Relaxed structures from a DFT study of an O vacancy near the interface of amorphous ZrO2 on amorphous SiO2

They can include metastable forms and reference structures, such as a clean host or a free molecule. Learned potentials proposed many of the starting structures, and made any amorphous part.

A periodic cell (O299Si70Zr80, charge +1, net moment 1 μB), relaxed in HSE06:
449
Lattice="11 11 0 -11 11 0 0 0 24.5741" pbc="T T T"
O 6.96 14.661 0.034
O 3.818 5.642 0.133
Zr -3.053 7.395 0.117
O -4.085 14.67 0.095
Si -3.035 13.421 0.211
Si 7.945 13.374 0.189
Zr -3.08 18.334 0.186
Zr 3.271 10.725 0.296
O 0.866 8.642 0.539
Zr -7.774 10.465 0.472
O 0.906 3.305 0.607
O 1.165 14.305 0.573
O 1.124 20.033 0.712
Zr 4.286 7.481 0.907
O 7.01 12.247 0.943
Zr -6.665 7.365 0.955
O -9.321 11.673 0.95
O -3.94 12.264 0.968
O -1.795 2.837 1.124
O -1.749 13.852 1.128
Zr -0.568 4.72 1.204
O -4.829 7.986 1.223
O 6.143 8.028 1.242
Zr -0.428 15.66 1.204
Zr -0.204 10.25 1.264
O -1.974 8.737 1.374
O 1.535 11.261 1.35
O -2.05 19.642 1.43
Zr 7.265 10.094 1.524
Zr -3.652 10.151 1.546
O -2.364 16.816 1.526
Zr -0.089 21.653 1.468
O -2.396 5.935 1.585
O 3.427 9.244 1.882
O 3.933 11.848 1.925
O -7.009 11.897 1.859
O 9.017 11.139 2.001
O -1.882 11.165 2.019
O -7.511 9.251 2.054
Zr 2.23 13.146 2.107
Zr -8.672 13.272 2.098
O 0.581 16.961 2.319
O 0.566 5.885 2.351
O 4.167 14.322 2.529
O 3.369 17.65 2.544
O 3.418 6.699 2.556
O -6.828 14.409 2.614
Zr -5.33 12.969 2.747
Zr 5.639 12.925 2.761
O 0.117 1.334 2.87
O 0.16 9.061 2.981
O -5.101 10.81 2.982
O 5.806 10.781 2.966
O 7.332 14.005 3.033
O 0.192 20.224 2.998
O 0.235 12.708 3.054
O -3.626 14.023 3.088
Zr -1.793 1.915 3.152
Zr -1.722 12.926 3.167
O -1.254 4.145 3.263
Zr -3.224 4.989 3.284
Zr 1.619 7.62 3.299
O -3.461 9.068 3.29
O 7.519 9.138 3.349
O -1.173 15.167 3.283
Zr -3.105 16.015 3.288
Zr 1.668 18.744 3.323
Zr -1.684 8.185 3.411
O 1.755 14.676 3.444
Zr -1.655 19.328 3.425
O 1.479 3.462 3.467
Zr 3.674 10.441 3.542
O -5.138 5.428 3.722
Zr -7.175 10.548 3.651
Zr 3.84 15.963 3.742
O -5.021 16.533 3.736
Zr 4.01 5.123 3.8
O -8.503 12.027 3.882
O 2.547 12.043 3.985
Zr 0.324 4.987 4.404
O -2.688 6.611 4.412
O -2.78 11.57 4.407
O 8.165 11.608 4.401
Zr 0.386 16.088 4.379
O -2.62 17.691 4.39
O -0.1 7.103 4.498
O 2.692 8.774 4.537
O -0.055 18.21 4.468
O -8.245 8.858 4.579
O -5.83 12.637 4.625
O 2.166 5.965 4.668
O 5.339 12.677 4.704
O 2.175 17.062 4.709
Zr -4.21 9.984 4.937
Zr 6.66 10.101 4.903
Zr 1.129 1.982 5.06
Zr 1.128 13.041 5.056
O -0.999 2.342 5.205
O -1.828 9.037 5.32
O -6.202 10.136 5.315
O 4.659 10.155 5.252
O -1.025 13.357 5.269
O 3.85 3.875 5.41
O 3.841 14.864 5.437
O -1.754 20.135 5.356
O -3.407 4.381 5.531
O 6.148 8.171 5.549
O -3.355 15.457 5.546
O -4.828 8.094 5.56
O 4.471 6.282 5.673
O -10.715 11.166 5.704
O 0.272 11.198 5.688
O 4.438 17.272 5.725
Zr -4.457 17.231 5.832
O 1.237 3.871 5.891
Zr -4.52 6.14 5.856
O 1.227 14.919 5.872
O -0.854 5.298 6.107
Zr 9.203 11.339 6.125
O -0.822 16.372 6.075
Zr 4.119 8.375 6.242
Zr -1.796 11.425 6.159
Zr -1.211 7.314 6.303
Zr -6.858 8.352 6.261
Zr -1.179 18.371 6.291
Zr -6.57 13.191 6.443
Zr 4.439 13.159 6.435
Zr -1.952 3.619 6.665
Zr 2.724 5.147 6.689
O -8.589 12.606 6.689
O 2.403 12.627 6.716
Zr -1.899 14.676 6.668
Zr 2.743 16.164 6.722
O -3.67 10.666 6.768
O 7.292 10.657 6.751
O -2.954 6.741 7.174
O 0.436 8.076 7.206
Zr 0.874 10.117 7.217
O 8.395 12.816 7.234
O -2.926 17.812 7.174
O 0.471 19.074 7.219
Zr -10.114 10.113 7.256
O -2.634 12.884 7.251
O -8.185 9.691 7.44
O 2.797 9.682 7.431
O 3.134 7.008 7.544
O 4.876 11.521 7.637
O -6.114 11.55 7.638
O 3.176 18.009 7.621
O 5.908 13.84 7.689
O -5.095 13.874 7.669
O -1.137 10.35 7.811
O 9.859 10.339 7.821
O 3.416 3.653 8.023
O -5.901 8.725 8.005
O 5.08 8.712 7.998
O 3.413 14.669 8.049
O 1.236 5.507 8.118
O 0.053 14.047 8.147
O 1.238 16.529 8.138
O 0.046 3.022 8.152
O -5.162 5.729 8.174
O -5.15 16.764 8.17
Zr -4.232 11.976 8.333
Zr 6.768 11.951 8.326
Zr 1.839 2.231 8.649
O -2.186 4.218 8.591
O -2.16 15.264 8.587
Zr 1.839 13.224 8.652
O -10.035 11.41 8.78
O 0.975 11.389 8.767
Zr 1.645 7.415 8.884
Zr 1.654 18.424 8.924
Zr -3.197 6.019 9.088
Zr -6.976 10.329 9.081
Zr 3.999 10.333 9.082
Zr -3.19 17.04 9.077
Zr -5.869 14.985 9.346
Zr -0.163 4.612 9.372
O -1.196 6.48 9.387
Zr -6.113 7.339 9.449
Zr 5.115 14.963 9.367
Zr -0.153 15.631 9.389
O -1.2 17.493 9.427
Zr 4.898 7.354 9.458
O -7.633 12.268 9.647
O 0.414 8.906 9.743
O -4.922 10.437 9.711
O 6.061 10.422 9.714
O -2.562 12.088 9.738
O 8.427 12.087 9.732
O 3.373 12.276 9.657
O 0.415 19.929 9.735
O -7.813 8.489 9.782
O 3.18 8.473 9.765
Zr -0.858 10.746 9.812
Zr 10.126 10.769 9.817
O -4.08 7.582 9.916
O 6.924 7.583 9.946
O 3.811 5.753 10.034
O -5.006 13.197 10.138
O 3.817 16.749 10.065
O 5.989 13.187 10.164
O -4.12 4.601 10.302
O -4.107 15.606 10.287
O 1.404 3.525 10.429
O 1.404 14.533 10.429
O 1.092 6.245 10.603
O 1.092 17.27 10.641
Zr -3.004 13.873 10.692
Zr 7.996 13.88 10.682
O -1.93 9.245 10.775
O 9.054 9.265 10.766
O -1.148 3.701 11.022
O -1.155 14.7 11.025
Zr -0.574 7.634 11.065
Zr -3.942 9.341 11.114
Zr 7.046 9.355 11.132
O -6.986 14.622 11.134
Zr -0.582 18.676 11.073
O -0.139 0.933 11.184
O -0.117 11.928 11.159
O 4.008 14.611 11.164
O -5.885 8.312 11.429
O 5.107 8.313 11.45
O -7.117 10.559 11.436
O 3.87 10.556 11.433
Zr 2.619 5.055 11.577
Zr -6.805 12.648 11.552
Zr 4.209 12.641 11.576
Zr 2.619 16.049 11.61
O -2.036 6.592 12.034
Zr 0.258 2.603 12.072
Zr 0.257 13.6 12.052
O -2.007 17.659 12.115
O -3.638 10.856 12.297
O 7.357 10.879 12.295
Si -6.804 9.279 12.368
Si 4.18 9.285 12.378
O -8.616 12.894 12.522
O 2.382 12.865 12.53
O -3.09 13.381 12.559
O 7.93 13.401 12.556
O 0.392 7.778 12.749
O 0.374 18.962 12.741
O -5.521 12.557 13.021
O 3.51 5.888 13.14
O -3.725 8.164 13.116
O 5.498 12.574 13.05
O 1.047 15.331 13.132
O 0.982 4.322 13.189
O 7.28 8.227 13.174
O -8.027 8.662 13.226
O 2.948 8.675 13.224
Si -3.965 12.157 13.182
Si 7.06 12.182 13.191
O 3.498 16.878 13.181
Si -2.605 7.001 13.465
Si -2.577 18.096 13.535
O -5.753 9.715 13.561
O 5.222 9.749 13.566
O 0.327 1.833 13.928
O 0.297 12.856 13.906
Si -9.131 12.408 14.013
Si 1.83 12.399 14.013
O -8.943 10.844 14.166
O 1.966 10.831 14.175
O -3.3 5.81 14.298
Si 0.069 7.559 14.307
Si -4.805 8.633 14.286
Si 6.173 8.691 14.323
Si 0.084 18.661 14.29
O -1.538 7.747 14.436
O -1.327 15.175 14.386
O -3.24 16.91 14.399
Si 4.346 6.048 14.509
O -1.513 18.862 14.493
O -1.37 4.14 14.556
O -5.616 7.281 14.559
O 5.364 7.328 14.571
Si -8.639 9.342 14.579
Si 2.311 9.334 14.577
Si 0.261 15.6 14.564
Si 4.336 17.026 14.55
Si 0.229 4.544 14.651
O -3.555 11.883 14.717
O 7.531 11.907 14.709
O -5.882 15.635 14.732
O 5.04 15.582 14.799
O 0.445 17.18 14.769
O 0.423 6.119 14.905
O 0.965 8.63 15.104
O -8.203 13.144 15.089
O 2.733 13.138 15.104
O 1.007 19.671 15.129
Si -2.54 15.762 15.308
Si -2.648 4.763 15.358
O -3.909 9.338 15.429
O 7.035 9.419 15.482
O -7.586 9.303 15.804
O 3.375 9.319 15.793
O 3.482 6.275 15.88
Si -3.384 10.826 15.903
Si 7.673 10.882 15.928
O -3.733 14.816 15.89
O 7.179 14.786 15.94
O 3.52 17.32 15.937
O 0.711 3.844 16.025
O 0.721 14.938 15.961
Si -5.348 14.943 16.101
Si 5.56 14.873 16.166
O -6.024 13.503 16.415
O -1.878 10.943 16.5
O 9.197 10.907 16.507
O 4.868 13.435 16.478
O -2.035 5.558 16.621
Si -7.554 13.009 16.56
Si 3.314 12.991 16.6
O -1.749 16.368 16.579
O 0.196 12.541 16.989
O 0.342 1.408 17.064
O -4.338 11.204 17.138
O -7.771 11.523 17.124
O 2.991 11.51 17.14
O 6.784 11.387 17.173
Si 0.938 2.92 17.322
Si 4.222 6.221 17.328
Si -7.638 9.939 17.287
Si 3.339 9.95 17.282
Si 0.829 14.023 17.281
O -5.851 15.882 17.34
O 5.041 15.788 17.417
Si 4.277 17.226 17.375
O 2.542 2.912 17.555
O -5.503 7.27 17.577
O 5.253 7.445 17.581
Si -1.047 11.734 17.649
O 2.422 13.935 17.573
Si 10.049 11.636 17.687
O 4.75 9.948 17.993
O -6.283 9.713 18.079
Si -2.084 16.749 18.103
O -3.398 17.625 18.069
Si -2.045 5.724 18.216
O 2.401 9.03 18.222
O -8.7 9.134 18.21
Si 6.195 10.469 18.342
Si -4.857 10.337 18.377
O -1.777 1.775 18.516
O 3.12 6.421 18.493
O 7.091 9.131 18.527
O -1.905 12.858 18.479
O 3.201 17.591 18.524
Si 6.501 7.627 18.593
O 0.07 14.562 18.621
O 0.24 3.435 18.695
O -0.715 6.506 18.676
O -3.279 6.563 18.729
O -3.956 9.044 18.746
O -0.886 17.597 18.745
Si -4.519 7.524 18.835
O 10.451 10.553 18.827
O -0.561 10.668 18.765
O -2.21 4.298 18.936
O -2.382 15.414 18.955
Si 2.645 7.79 19.247
Si -1.229 3.092 19.299
Si -1.387 14.189 19.261
Si 2.587 18.915 19.253
O -4.944 11.316 19.63
O 6.089 11.28 19.712
O 1.224 18.483 19.935
O 1.281 7.483 19.992
Si -0.287 7.21 20.058
O 6.129 7.274 20.129
Si -0.33 18.216 20.113
O -5.209 7.167 20.256
O -1.037 8.622 20.325
Si -1.028 10.228 20.251
Si 9.98 10.213 20.34
O 3.713 8.232 20.396
O -7.457 8.408 20.478
O -1.044 19.613 20.508
O -2.492 10.806 20.59
O 8.506 10.769 20.661
Si -3.911 11.52 20.83
O -1.225 2.925 20.93
Si 7.128 11.562 20.89
O -1.392 14.017 20.891
O -3.788 13.106 21.015
O 7.334 13.148 20.953
Si 4.973 7.608 21.22
O -0.623 6.206 21.295
Si -6.349 7.577 21.319
O 0.002 10.875 21.327
O -0.541 17.162 21.331
O -0.005 21.918 21.399
Si -2.564 2.895 21.855
Si -2.701 13.935 21.855
O 3.891 17.295 21.969
O -4.589 10.925 22.144
O -3.143 4.352 22.227
O -3.375 15.362 22.23
O 5.553 8.679 22.3
O 6.471 11.127 22.287
O -5.623 8.497 22.454
O 5.22 15.204 22.735
Si -0.464 6.655 22.844
O 0.939 7.526 22.78
Si 0.465 11.28 22.807
O 1.006 12.821 22.833
O 1.202 1.734 22.934
O 2.245 4.264 22.936
Si -10.465 11.23 22.879
O -5.973 15.156 22.919
Si -0.48 17.555 22.896
O 2.594 15.049 22.962
Si 3.881 16.067 23.043
O 0.858 18.508 23.029
O -9.185 10.152 23.116
Si -4.973 9.793 23.179
Si 6.168 9.861 23.204
O 1.762 10.233 23.176
Si -4.327 4.607 23.31
O -1.693 7.577 23.294
O 8.576 13.085 23.274
O -2.463 13.158 23.277
O -1.777 18.374 23.316
Si -4.48 15.623 23.391
Si 1.625 8.612 23.711
Si 1.714 2.979 23.801
Si 3.677 4.367 23.77
O -4.267 6.13 23.773
Si 1.941 13.788 23.758
Si 1.625 19.635 23.814
O -0.419 5.456 23.947
O -0.352 16.319 23.932
O -4.454 17.14 23.872
O 3.209 8.461 24.014
O -0.568 10.938 23.971
O -7.797 8.383 24.139
O -3.669 9.423 24.091
O 7.458 9.39 24.066
O 10.512 10.959 24.068
O -5.987 10.46 24.244
O 5.178 10.351 24.393
O 3.041 12.805 24.432
O -7.756 13.878 24.544
O 3.981 16.705 24.525

A periodic cell (O299Si70Zr80), relaxed in HSE06:
449
Lattice="11 11 0 -11 11 0 0 0 24.5741" pbc="T T T"
Zr -2.965 7.378 0.099
O -3.987 14.673 0.056
O 7.015 14.705 0.063
Zr -7.681 10.851 0.221
Si -2.995 13.387 0.204
Si 7.97 13.386 0.183
Zr -2.934 18.386 0.159
Zr 3.261 10.789 0.255
O 0.689 8.711 0.448
O 1.268 3.346 0.543
O 0.697 19.848 0.476
O 1.193 14.283 0.579
Zr -6.695 7.646 0.926
Zr 4.338 7.652 0.916
O 7.006 12.272 0.93
O -3.943 12.274 0.963
O -1.715 2.831 1.063
Zr -0.39 4.663 1.145
O -1.698 13.841 1.099
O -4.774 8.022 1.216
Zr -0.379 15.687 1.19
O 6.248 8.019 1.263
Zr -0.232 10.337 1.281
O -9.341 11.339 1.268
O 1.565 11.29 1.291
O -1.994 8.744 1.402
O -1.992 19.764 1.438
Zr -0.188 21.484 1.366
O -2.282 5.864 1.468
Zr -3.738 10.112 1.502
Zr 7.251 10.105 1.508
O -2.257 16.873 1.536
O -7.594 9.306 1.948
O 3.354 9.277 1.946
O -7.007 11.943 1.895
O 3.945 11.895 1.905
O -1.943 11.159 2.024
O 8.998 11.177 2.02
Zr 2.21 13.139 2.124
Zr -8.76 13.168 2.097
O 0.635 5.894 2.312
O 0.66 16.916 2.34
O 3.46 6.708 2.492
O 3.446 17.728 2.523
O -6.826 14.418 2.575
O 4.173 14.38 2.551
Zr 5.649 12.968 2.748
Zr -5.328 12.998 2.754
O 0.159 1.458 2.902
O 0.212 9.111 2.958
O -5.15 10.836 2.966
O 5.816 10.811 2.962
O 0.214 12.591 3.02
O 7.366 14.035 2.986
O -3.604 14.057 3.024
O 0.221 20.163 2.984
Zr -1.748 1.926 3.137
Zr -1.721 12.926 3.146
O -1.199 4.16 3.226
Zr -3.128 5.005 3.155
Zr -3.084 16.021 3.241
Zr 1.682 7.669 3.278
O -3.458 9.159 3.324
O -1.158 15.171 3.27
Zr 1.682 18.705 3.305
Zr -1.651 8.3 3.44
O 7.54 9.174 3.355
O 1.527 3.499 3.454
Zr -7.263 10.505 3.544
O 1.649 14.575 3.475
Zr -1.643 19.337 3.453
Zr 3.703 10.476 3.557
Zr 4.014 5.115 3.741
O -5.051 5.503 3.651
Zr 3.958 16.069 3.724
O -5.008 16.541 3.696
O 2.549 12.044 3.983
O -8.454 12.057 3.956
O -2.673 6.661 4.315
Zr 0.371 5.027 4.365
O -2.776 11.621 4.419
O 8.195 11.633 4.425
Zr 0.404 16.055 4.392
O -2.638 17.701 4.384
O -0.068 7.142 4.469
O -0.055 18.168 4.475
O 2.21 6.001 4.635
O -8.254 8.821 4.564
O 2.732 8.787 4.56
O -5.643 12.727 4.682
O 5.367 12.706 4.694
O 2.22 17.033 4.68
Zr -4.288 10.13 4.898
Zr 6.685 10.149 4.905
Zr 1.145 2.029 5.063
Zr 1.143 13.045 5.071
O -0.991 2.375 5.221
O -6.284 10.195 5.256
O 4.686 10.191 5.268
O -0.994 13.379 5.264
O 3.878 3.903 5.397
O -1.732 9.08 5.353
O 3.898 14.9 5.411
O -1.709 20.123 5.37
O -3.394 4.422 5.47
O -4.812 8.207 5.521
O 6.18 8.216 5.548
O -3.359 15.454 5.504
Zr -4.431 6.247 5.686
O 4.508 6.314 5.666
O -10.701 11.204 5.709
O 0.298 11.206 5.714
Zr -4.431 17.266 5.748
O 4.519 17.311 5.67
O 1.262 3.92 5.878
O 1.276 14.927 5.896
O -0.836 5.326 6.053
Zr 9.225 11.394 6.148
O -0.812 16.348 6.086
Zr -6.833 8.398 6.234
Zr -1.777 11.413 6.16
Zr -1.155 7.33 6.305
Zr 4.154 8.399 6.251
Zr -1.158 18.35 6.304
Zr -6.529 13.22 6.427
Zr 4.48 13.207 6.44
Zr -1.969 3.67 6.611
Zr -1.934 14.679 6.645
Zr 2.761 5.172 6.675
O -8.563 12.654 6.701
O 2.446 12.651 6.713
Zr 2.79 16.174 6.695
O -3.672 10.693 6.757
O 7.322 10.688 6.766
O -2.942 6.752 7.126
O 0.476 8.085 7.222
Zr -10.094 10.129 7.24
Zr 0.899 10.127 7.242
O -2.927 17.786 7.158
O 0.483 19.087 7.229
O -2.6 12.877 7.261
O 8.419 12.86 7.261
O -8.163 9.719 7.409
O 2.83 9.716 7.432
O 3.167 7.025 7.557
O -6.097 11.571 7.631
O 3.193 18.027 7.575
O 4.905 11.56 7.655
O -5.066 13.891 7.689
O 5.948 13.867 7.715
O -1.116 10.367 7.833
O 9.89 10.375 7.839
O 3.446 3.696 8.03
O -5.888 8.748 7.994
O 5.108 8.737 8.013
O 3.459 14.683 8.043
O 1.252 5.523 8.106
O 1.274 16.526 8.123
O 0.094 3.02 8.173
O 0.087 14.036 8.168
O -5.163 16.771 8.245
O -5.173 5.741 8.272
Zr -4.213 11.987 8.333
Zr 6.801 11.976 8.344
O -2.128 4.287 8.524
Zr 1.878 2.242 8.641
Zr 1.878 13.241 8.648
O -2.144 15.272 8.572
O -9.971 11.394 8.79
O 1.009 11.403 8.786
Zr 1.674 7.417 8.904
Zr 1.675 18.42 8.91
Zr -3.19 6.02 9.067
Zr -6.972 10.353 9.065
Zr 4.026 10.357 9.089
Zr -3.187 17.04 9.079
Zr -0.145 4.623 9.357
O -1.178 6.511 9.359
Zr -6.092 7.358 9.434
Zr -5.856 15 9.365
Zr 5.147 14.989 9.391
Zr -0.133 15.635 9.369
O -1.183 17.507 9.393
Zr 4.916 7.373 9.468
O 6.088 10.44 9.733
O -4.914 10.452 9.707
O -7.591 12.304 9.656
O 3.392 12.293 9.685
O -7.809 8.512 9.753
O 3.196 8.508 9.767
O 0.431 8.914 9.757
Zr -0.833 10.764 9.83
Zr 10.176 10.757 9.834
O -2.548 12.091 9.752
O 8.44 12.079 9.778
O 0.426 19.917 9.762
O -4.058 7.605 9.9
O 6.946 7.602 9.949
O 3.797 5.798 10.079
O 3.8 16.79 10.086
O -4.989 13.211 10.162
O 5.999 13.191 10.207
O -4.05 4.575 10.307
O -4.077 15.608 10.306
O 1.43 14.549 10.445
O 1.424 3.555 10.457
O 1.092 6.246 10.594
O 1.09 17.256 10.612
Zr -2.987 13.875 10.707
O -1.916 9.269 10.79
O 9.082 9.276 10.808
Zr 7.993 13.832 10.78
O -1.155 3.688 11.013
Zr -0.589 7.632 11.041
O -1.135 14.711 11.019
Zr -3.935 9.353 11.101
Zr 7.067 9.364 11.139
Zr -0.579 18.646 11.067
O -0.11 0.945 11.189
O -0.104 11.941 11.191
O 4.035 14.643 11.185
O -6.97 14.651 11.164
O -5.885 8.331 11.415
O -7.11 10.581 11.433
O 5.117 8.334 11.46
O 3.906 10.582 11.474
Zr 2.629 5.084 11.601
Zr -6.789 12.669 11.565
Zr 4.227 12.664 11.6
Zr 2.625 16.073 11.611
O -2.097 6.592 11.96
Zr 0.279 2.628 12.065
Zr 0.28 13.628 12.056
O -2.044 17.619 12.057
O -3.65 10.849 12.317
Si -6.811 9.292 12.354
Si 4.185 9.291 12.4
O 7.338 10.833 12.395
O -8.604 12.909 12.542
O 2.401 12.91 12.562
O -3.068 13.374 12.574
O 0.372 7.648 12.74
O 7.931 13.345 12.655
O 0.401 18.773 12.746
O -5.509 12.57 13.04
O -3.763 8.151 13.102
O 5.488 12.562 13.102
O 0.952 4.331 13.233
O 3.49 5.896 13.21
O 7.236 8.155 13.152
O -8.056 8.676 13.183
O 2.907 8.674 13.179
Si -3.955 12.158 13.197
O 1 15.354 13.175
O 3.484 16.88 13.213
Si 7.036 12.136 13.292
Si -2.662 6.96 13.401
Si -2.608 18.03 13.487
O -5.781 9.705 13.571
O 5.198 9.697 13.638
O 0.315 1.849 13.924
O 0.31 12.901 13.929
Si -9.148 12.41 14.018
Si 1.827 12.394 14.02
O 1.878 10.813 14.083
O -3.35 5.746 14.208
O -8.99 10.841 14.151
Si 0.014 7.497 14.295
Si -4.825 8.625 14.286
Si 6.183 8.636 14.342
Si 0.074 18.572 14.302
O -1.593 7.672 14.391
O -3.277 16.847 14.351
O -1.53 18.786 14.439
Si -8.679 9.335 14.542
Si 2.209 9.323 14.509
O -1.355 15.153 14.518
O -1.391 4.144 14.623
Si 4.313 6.04 14.59
O -5.622 7.267 14.583
Si 0.243 15.555 14.634
Si 4.322 17.016 14.58
Si 0.212 4.528 14.701
O 5.359 7.299 14.677
O -3.543 11.883 14.732
O 7.434 11.849 14.838
O -5.935 15.616 14.801
O 5.006 15.561 14.831
O 0.422 17.132 14.906
O 0.398 6.104 14.981
O 0.856 8.641 15.04
O -8.229 13.126 15.115
O 0.974 19.648 15.085
O 2.766 13.006 15.157
Si -2.695 4.788 15.351
O -3.93 9.337 15.427
Si -2.6 15.775 15.364
O 7.138 9.318 15.459
O 3.227 9.281 15.747
O -7.623 9.296 15.764
Si 7.809 10.745 15.945
Si -3.369 10.81 15.904
O 3.445 6.264 15.963
O -3.783 14.821 15.957
O 7.163 14.792 15.955
O 0.733 14.851 16.004
O 3.516 17.316 15.972
O 0.692 3.821 16.074
Si -5.399 14.904 16.155
Si 5.548 14.851 16.19
O 9.397 10.856 16.316
O -6.035 13.44 16.425
O -1.844 10.878 16.463
O 4.918 13.382 16.501
O -2.171 5.69 16.587
Si 3.375 12.903 16.647
Si -7.574 12.982 16.579
O -1.917 16.486 16.643
O 0.261 12.416 17.03
O 0.417 1.359 17.094
O -7.785 11.499 17.141
Si 3.455 9.871 17.22
O -4.276 11.215 17.17
Si -7.636 9.915 17.253
O 3.11 11.439 17.255
Si 0.876 13.915 17.306
Si 0.941 2.89 17.365
O 7.212 11.031 17.412
O 5.008 15.748 17.445
O -5.973 15.781 17.412
Si 4.275 17.203 17.408
Si 4.075 6.1 17.452
O 5.018 9.822 17.465
O 2.548 2.904 17.585
O -5.482 7.223 17.597
Si -1.031 11.643 17.643
Si 10.073 11.595 17.609
O 2.469 13.856 17.594
O 5.07 7.283 17.936
O -6.248 9.68 17.987
Si -2.106 5.742 18.191
O -8.687 9.125 18.189
Si -2.19 16.711 18.21
O 2.685 8.999 18.327
O 9.191 12.764 18.332
Si 6.239 10.218 18.383
Si -4.852 10.328 18.367
O -1.888 12.796 18.424
O -3.601 17.401 18.396
O 2.893 6.284 18.553
O 3.215 17.59 18.562
O 0.206 3.374 18.733
O -0.773 6.506 18.669
O -3.939 9.039 18.722
O 0.131 14.448 18.65
O -2.248 4.265 18.795
O -3.309 6.532 18.846
O 10.347 10.541 18.814
O -0.652 10.572 18.798
O -1.034 17.649 18.793
Si -4.525 7.532 18.861
Si 6.281 7.335 19.003
O 6.834 8.852 19.022
O -2.308 15.315 18.994
Si -1.317 3.038 19.205
Si 2.615 7.715 19.314
Si -1.333 14.077 19.258
Si 2.559 18.916 19.252
O 5.887 11.183 19.617
O -5.022 11.267 19.65
O 1.155 18.494 19.836
O 1.148 7.688 19.899
Si -0.365 7.23 20.048
Si -0.387 18.256 20.126
O -5.235 7.269 20.285
Si -1.142 10.191 20.297
Si 9.858 10.252 20.337
O -1.19 8.583 20.402
O 5.86 6.811 20.484
O -7.521 8.438 20.497
O 3.58 7.949 20.603
O 8.343 10.748 20.592
O -2.61 10.758 20.642
O -1.073 19.658 20.553
O -1.48 2.806 20.812
Si 6.894 11.409 20.852
Si -4.019 11.495 20.876
O -1.344 13.815 20.87
O -3.825 13.075 21.043
O 7.047 12.992 21.053
O -0.534 6.174 21.275
Si -6.399 7.617 21.335
O -0.121 10.891 21.349
O -0.537 17.196 21.347
O 10.817 11.037 21.389
Si 4.671 7.194 21.55
Si -2.769 2.79 21.801
Si -2.643 13.824 21.846
O 3.872 17.293 21.908
O -3.304 4.271 22.147
O 6.189 10.765 22.145
O -4.741 10.928 22.195
O -3.151 15.308 22.21
O -5.693 8.497 22.525
O 5.345 8.293 22.603
Si 0.421 0.462 22.822
O 1.036 1.981 22.768
Si -0.332 6.601 22.828
O 1.051 7.51 22.759
Si 0.401 11.353 22.798
O 0.972 12.887 22.795
O -5.761 15.305 22.798
O 1.042 18.591 22.8
O 2.659 4.216 22.939
O 5.137 15.251 22.91
Si -0.314 17.652 22.887
Si 3.944 5.283 22.98
O 2.55 15.134 23.005
O 1.69 10.303 23.12
O -9.302 10.378 23.102
Si 3.819 16.176 23.092
Si 6.058 9.613 23.237
Si -4.908 9.731 23.232
O 8.476 13.046 23.237
Si -4.355 4.623 23.336
O -1.568 7.481 23.32
O -2.453 13.045 23.27
Si -4.275 15.629 23.339
O -1.557 18.523 23.373
Si 2.034 2.902 23.686
O -4.21 6.155 23.735
Si 1.555 8.703 23.693
Si 1.942 13.814 23.731
Si 1.552 19.796 23.717
O -4.15 17.143 23.79
O -0.222 5.377 23.892
O 7.464 9.342 23.999
O -3.519 9.355 23.973
O -0.594 11.06 24.006
O -0.19 16.433 23.956
O -7.871 8.725 24.101
O 3.12 8.661 24.093
O 10.47 11.211 24.077
O 3.073 12.803 24.309
O -7.855 12.863 24.263
O 3.967 6.018 24.42
O 5.204 10.192 24.514
O -5.729 10.287 24.534
O 3.872 16.985 24.484
